{"formula": "alpha-Al2O3", "case": "Co_i, charge +1, spin 1, about S6 symmetry, nucleus: Al with 6 O at 1.84 to 2.01 Å and 1 Co at 2.18 Å, 2.18 Å from the atom with the most spin, mean of 2 alike", "xc": "r2SCAN on HSE06 geometries", "remark": "the isotropic part lacks core polarization", "isotropic ²⁷Al hyperfine coupling a [MHz]": -17.1, "axial ²⁷Al hyperfine coupling b (A∥ = a + 2b) [MHz]": 0.96}
{"formula": "2H-AlN", "case": "(Ge_Al–Ge_Al) defect complex, charge -1, spin 1/2, about Cs symmetry, nucleus: Al with 4 N at 1.82 to 1.90 Å, 4.42 Å from the atom with the most spin, mean of 2 alike", "xc": "DD-PBE0 on HSE06 geometries", "remark": "this charge is never the stable one; the isotropic part lacks core polarization", "isotropic ²⁷Al hyperfine coupling a [MHz]": 6.40, "axial ²⁷Al hyperfine coupling b (A∥ = a + 2b) [MHz]": 0.18}